WC gives the (11-20) face of GeSi3Sn2 (P3m1) (8.2 Å thick hydrogen-passivated film) an ionisation energy of 4.39 eV. PBEsol predicts that the (100) surface of InAgTe2 (P-421m) (7.3 Å film) has a conduction band minimum below the vacuum level of 4.28 eV. r2SCAN gives the (110) face of GaSb (11.0 Å thick layer) an ionisation energy of 4.70 eV. As measured, it has an ionisation energy of 4.76 eV (single crystal, (110) face, photoelectric threshold). PBEsol gives H2MgMoO5 (P-1) (remark: doubtful) an electron effective mass m* of 3.66 m_0. r²SCAN+rVV10 gives a sheet of Sn2GeZnO4 (Pm) (2 layers) a hole effective mass mh* harmonically averaged over directions of 0.914 m_0. PBE predicts that the (11-20) face of CNbV (P3m1) (6.1 Å thick layer) has a work function φ of 3.39 eV. PBE+D3(BJ) gives a C-for-N substitution (site 2 of 2) in B3N2P (R32) (1 out of 12) a length of lattice vector a of 4.425 angstrom, a cell length c of 26.48 angstrom, a ⟨dNN⟩ (dopant site, 3-fold coordination) of 1.496 angstrom and a change in average atomic volume of 0.375 %. HSE06@PBE gives the (11-20) face of CdSe2Zn (P3m1) (4.1 Å thick layer) an ionisation energy of 6.62 eV. LDA gives α-ThSi2-type LaSi2 a mean density of states in a window of roughly ±0.4 eV centred on EF of 0.478 states/eV per atom. PBEsol gives an In-for-Si substitution (site 2 of 2) in Ge3Si2Sn (P3m1) (1 out of 8) an energy of substitution of 0.32 eV. r2SCAN predicts that HgSnTi2 (Pmmm) has a mean density of states in a window of roughly ±0.2 eV centred on EF of 0.694 states/eV per atom and a Fermi velocity averaged over the Fermi surface of 3.419 10⁵ m/s. PBEsol gives the (100) face of Cu3InO2 (P2) (4.5 Å thick layer) a ⟨dNN⟩ of 1.880 angstrom, a film thickness (nucleus to nucleus) of 3.106 angstrom and a minimum interatomic distance of 1.768 angstrom. PBEsol predicts that the (110) face of HfSiV2 (Fm-3m) (6.5 Å thick layer) (remark: doubtful) has a ⟨dNN⟩ of 2.588 angstrom, a film thickness (nucleus to nucleus) of 4.512 angstrom and a minimum interatomic distance of 2.564 angstrom. PBE gives a Zr-for-Lu substitution in GaLuO3 (P3m1) (doped with 14.3% zirconium, biaxially strained by -3.6% in the ordered crystal's own (0001) plane) (remark: doubtful) a total magnetic moment per cell of 0.000 μ_B and a largest local magnetic moment (spin contribution) of 0.000 μ_B. r2SCAN gives a P-for-S substitution in CdSSeZn (Pmm2) (1 out of 8) an energy of substitution of 2.45 eV. PBEsol gives the (11-20) face of MgO2Zn (P3m1) (8.2 Å thick layer) a ⟨dNN⟩ of 1.924 angstrom, a film thickness (nucleus to nucleus) of 6.579 angstrom and a minimum interatomic distance of 1.868 angstrom. PBEsol gives a neutral P-site vacancy in a sheet of MnPS3 (30-atom simulation cell) (remark: not the ground state) a work function φ of 5.17 eV. PBEsol predicts that MoO4Si (Cmmm) has a minimum optical phonon frequency ω_min at the Γ point (imaginary modes negative) of 133.7 cm-1. WC gives MgTe (F-43m) a hole effective mass mh* harmonically averaged over directions of 0.402 m_0. LDA gives CaSi2Zn2 (Imm2) a mean density of states in a window of roughly ±0.2 eV centred on EF of 0.252 states/eV per atom. r²SCAN+rVV10 predicts that HfN4Zr3 (Imm2) has a mean density of states in a window of roughly ±0.4 eV centred on EF of 0.249 states/eV per atom. r2SCAN predicts that a neutral Sn-site vacancy in Cu3Sn (P63/mmc) (24-atom simulation cell) has a mean density of states in a window of roughly ±0.4 eV centred on EF of 0.278 states/eV per atom. PBE predicts that a neutral N-site vacancy (site 1 of 7) in CHf7N7Zr (P1) (32-atom supercell, referenced to the pure elements) (remark: doubtful: it includes the strain energy of another functional's geometry) has an E_form of 3.34 eV. PBEsol predicts that the (001) face of ClTl (Fm-3m) (6.5 Å thick layer) has an ionisation energy of 5.69 eV. r2SCAN gives FeB-type NiY (Pnma) (remark: doubtful: it includes the strain energy of another functional's geometry) an E_form of -0.40 eV/atom. HSE06@PBE predicts that the (100) face of monoclinic AlNbO4 (5.8 Å thick layer) has a conduction band minimum below the vacuum level of 3.03 eV. PBE predicts that the (100) face of Al2As2GaP (Imm2) (7.9 Å thick layer) has a conduction band minimum below the vacuum level of 4.21 eV. MACE-MPA-0+D3(BJ) (machine-learned potential) predicts that HfTiSi2C4 (P3m1) has a minimum optical phonon frequency ω_min at the Γ point (imaginary modes negative) of 26.37 cm-1. PBEsol gives HgMgTe2 (P-4m2) a cell volume per atom of 33.9 Å³ per atom. PBEsol gives Ta2NbC3 (P-3m1) an E_form of -0.66 eV/atom. EAM (force field) gives the (11-20) face of NiPd (P-6m2) (5.3 Å thick layer) a γ_surf of 1.74 J m⁻². PBE predicts that a neutral Ta-on-Nb antisite in Ta3Nb (Fm-3m) (32-atom cell) has a mean density of states in a window of roughly ±0.4 eV centred on EF of 1.282 states/eV per atom.